First-principles data

## Zr2CoGa3 in P63/mmc
r²SCAN results
states at the Fermi level per eV per atom of its element (Zr 4d): 0.63
states at the Fermi level per eV per atom of its element (Co 3d): 0.56
states at the Fermi level per eV per atom of its element (Ga 4s): 0.017
states at the Fermi level per eV per atom of its element (Ga 4p): 0.11

## Mn3Ni9Ga3Al in Pm-3m
r²SCAN results
states at the Fermi level per eV per atom of its element (Mn 3d): 0.24
states at the Fermi level per eV per atom of its element (Ni 3d): 0.78
states at the Fermi level per eV per atom of its element (Ga 4s): 0.045
states at the Fermi level per eV per atom of its element (Ga 4p): 0.33
states at the Fermi level per eV per atom of its element (Al 3p): 0.34

## monoclinic Nb5S8 in C2/m, #12
r²SCAN+rVV10 results
states at the Fermi level per eV per atom of its element (Nb 4d): 0.49
states at the Fermi level per eV per atom of its element (S 3p): 0.10

## Ti6PdSb2 in P-62m
r²SCAN results
states at the Fermi level per eV per atom of its element (Ti 3d): 1.04
states at the Fermi level per eV per atom of its element (Pd 4d): 0.15
states at the Fermi level per eV per atom of its element (Sb 5s): 0.004
states at the Fermi level per eV per atom of its element (Sb 5p): 0.043

## tetragonal PrNi2B2C in I4/mmm, #139
r²SCAN results
states at the Fermi level per eV per atom of its element (Pr 5d): 0.44
states at the Fermi level per eV per atom of its element (Ni 3d): 0.55
states at the Fermi level per eV per atom of its element (B 2p): 0.18
states at the Fermi level per eV per atom of its element (C 2p): 0.065

## hexagonal ScIrAs in P-62m, #189
r²SCAN results
states at the Fermi level per eV per atom of its element (Sc 3d): 0.67
states at the Fermi level per eV per atom of its element (Ir 5d): 0.55
states at the Fermi level per eV per atom of its element (As 4s): 0.057
states at the Fermi level per eV per atom of its element (As 4p): 0.18

## BaNiSb2 in Fmm2
r²SCAN+rVV10 results
states at the Fermi level per eV per atom of its element (Ba 5d): 0.47
states at the Fermi level per eV per atom of its element (Ni 3d): 0.81
states at the Fermi level per eV per atom of its element (Sb 5s): 0.013
states at the Fermi level per eV per atom of its element (Sb 5p): 0.42

## monoclinic Y2Al2Ge3 in C2/m, #12
r²SCAN results
states at the Fermi level per eV per atom of its element (Y 4d): 1.02
states at the Fermi level per eV per atom of its element (Al 3p): 0.23
states at the Fermi level per eV per atom of its element (Ge 4s): 0.049
states at the Fermi level per eV per atom of its element (Ge 4p): 0.25

## orthorhombic Ta5Nb6Rh in Cmmm, #65
r²SCAN results
states at the Fermi level per eV per atom of its element (Ta 5d): 0.95
states at the Fermi level per eV per atom of its element (Nb 4d): 0.90
states at the Fermi level per eV per atom of its element (Rh 4d): 0.29

## Ti5MoSn2 in I4/mmm
r²SCAN results
states at the Fermi level per eV per atom of its element (Ti 3d): 1.07
states at the Fermi level per eV per atom of its element (Mo 4d): 0.27
states at the Fermi level per eV per atom of its element (Sn 5s): 0.011
states at the Fermi level per eV per atom of its element (Sn 5p): 0.16

## monoclinic Nb4V2Si3C3 in C2/c, #15
r²SCAN results
states at the Fermi level per eV per atom of its element (Nb 4d): 0.56
states at the Fermi level per eV per atom of its element (V 3d): 1.05
states at the Fermi level per eV per atom of its element (Si 3p): 0.20
states at the Fermi level per eV per atom of its element (C 2p): 0.070

## rhombohedral Y3MgCo8 in R3m, #160
r²SCAN results
states at the Fermi level per eV per atom of its element (Y 4d): 0.43
states at the Fermi level per eV per atom of its element (Co 3d): 1.00

## monoclinic Ca6Pd2O in P2_1/c, #14
r²SCAN results
states at the Fermi level per eV per atom of its element (Ca 3d): 0.30
states at the Fermi level per eV per atom of its element (Pd 4d): 0.051
states at the Fermi level per eV per atom of its element (O 2p): 0.042

## tetragonal Pt9Cu2Zn in P4/mmm, #123
r²SCAN results
states at the Fermi level per eV per atom of its element (Pt 5d): 0.80
states at the Fermi level per eV per atom of its element (Cu 3d): 0.25
states at the Fermi level per eV per atom of its element (Zn 3d): 0.007

## cubic Nb6PtAl in Pm-3, #200
r²SCAN results
states at the Fermi level per eV per atom of its element (Nb 4d): 1.46
states at the Fermi level per eV per atom of its element (Pt 5d): 0.57
states at the Fermi level per eV per atom of its element (Al 3p): 0.25

## trigonal Nb3Fe8Sn in P3m1, #156
r²SCAN results
states at the Fermi level per eV per atom of its element (Nb 4d): 1.45
states at the Fermi level per eV per atom of its element (Fe 3d): 0.58
states at the Fermi level per eV per atom of its element (Sn 5s): 0.026
states at the Fermi level per eV per atom of its element (Sn 5p): 0.23

## tetragonal Sr2NiPd4Ge3 in P-4m2, #115
r²SCAN results
states at the Fermi level per eV per atom of its element (Sr 4d): 0.37
states at the Fermi level per eV per atom of its element (Ni 3d): 1.16
states at the Fermi level per eV per atom of its element (Pd 4d): 0.30
states at the Fermi level per eV per atom of its element (Ge 4s): 0.044
states at the Fermi level per eV per atom of its element (Ge 4p): 0.58

## Mn3C2 in R-3c
r²SCAN results
states at the Fermi level per eV per atom of its element (Mn 3d): 0.33
states at the Fermi level per eV per atom of its element (C 2p): 0.072

## monoclinic Sr2Ir2Si2B in C2/m, #12
r²SCAN results
states at the Fermi level per eV per atom of its element (Sr 4d): 0.29
states at the Fermi level per eV per atom of its element (Ir 5d): 0.28
states at the Fermi level per eV per atom of its element (Si 3p): 0.30
states at the Fermi level per eV per atom of its element (B 2p): 0.16

## monoclinic NbNi3Si2 in C2/m, #12
r²SCAN results
states at the Fermi level per eV per atom of its element (Nb 4d): 1.47
states at the Fermi level per eV per atom of its element (Ni 3d): 0.64
states at the Fermi level per eV per atom of its element (Si 3p): 0.22

## orthorhombic LaIrCuAl5 in Imm2, #44
r²SCAN results
states at the Fermi level per eV per atom of its element (La 5d): 0.51
states at the Fermi level per eV per atom of its element (La 4f): 0.10
states at the Fermi level per eV per atom of its element (Ir 5d): 0.33
states at the Fermi level per eV per atom of its element (Cu 3d): 0.077
states at the Fermi level per eV per atom of its element (Al 3p): 0.22

## orthorhombic Nb2FeRh5 in Pbam, #55
r²SCAN results
states at the Fermi level per eV per atom of its element (Nb 4d): 0.24
states at the Fermi level per eV per atom of its element (Fe 3d): 0.35
states at the Fermi level per eV per atom of its element (Rh 4d): 0.42

## rhombohedral Y8AgGe3Te4 in R-3m, #166
r²SCAN+rVV10 results
states at the Fermi level per eV per atom of its element (Y 4d): 0.68
states at the Fermi level per eV per atom of its element (Ag 4d): 0.062
states at the Fermi level per eV per atom of its element (Ge 4s): 0.002
states at the Fermi level per eV per atom of its element (Ge 4p): 0.13
states at the Fermi level per eV per atom of its element (Te 5s): 0.005
states at the Fermi level per eV per atom of its element (Te 5p): 0.065

## tetragonal BaMgGe in P4/nmm, #129
r²SCAN results
states at the Fermi level per eV per atom of its element (Ba 5d): 0.074
states at the Fermi level per eV per atom of its element (Ge 4s): 0.001
states at the Fermi level per eV per atom of its element (Ge 4p): 0.14

## Y3Zr4 in P63/m
r²SCAN results
states at the Fermi level per eV per atom of its element (Y 4d): 1.29
states at the Fermi level per eV per atom of its element (Zr 4d): 1.22

## monoclinic Ba3Ga2Sn4 in C2/m, #12
r²SCAN results
states at the Fermi level per eV per atom of its element (Ba 5d): 0.11
states at the Fermi level per eV per atom of its element (Ga 4s): 0.025
states at the Fermi level per eV per atom of its element (Ga 4p): 0.037
states at the Fermi level per eV per atom of its element (Sn 5s): 0.009
states at the Fermi level per eV per atom of its element (Sn 5p): 0.15

## monoclinic La6GeP2Te3 in C2/m, #12
r²SCAN+rVV10 results
states at the Fermi level per eV per atom of its element (Te 5p): 0.073

## orthorhombic Cu2Ag3Au3 in Immm, #71
r²SCAN results
states at the Fermi level per eV per atom of its element (Cu 3d): 0.096
states at the Fermi level per eV per atom of its element (Ag 4d): 0.048
states at the Fermi level per eV per atom of its element (Au 5d): 0.069

## monoclinic Zr3CoIn in C2/m, #12
r²SCAN results
states at the Fermi level per eV per atom of its element (Zr 4d): 0.79
states at the Fermi level per eV per atom of its element (Co 3d): 0.59
states at the Fermi level per eV per atom of its element (In 5s): 0.030
states at the Fermi level per eV per atom of its element (In 5p): 0.22

## rhombohedral LaYSbTe in R3m, #160
r²SCAN+rVV10 results
states at the Fermi level per eV per atom of its element (Te 5p): 0.071

## monoclinic Co2Ni5Rh4 in C2/m, #12
r²SCAN results
states at the Fermi level per eV per atom of its element (Co 3d): 0.86
states at the Fermi level per eV per atom of its element (Ni 3d): 0.73
states at the Fermi level per eV per atom of its element (Rh 4d): 0.76

## tetragonal BaGa2Al2 in I4/mmm, #139
r²SCAN results
states at the Fermi level per eV per atom of its element (Ba 5d): 0.23
states at the Fermi level per eV per atom of its element (Ga 4s): 0.038
states at the Fermi level per eV per atom of its element (Ga 4p): 0.20
states at the Fermi level per eV per atom of its element (Al 3p): 0.15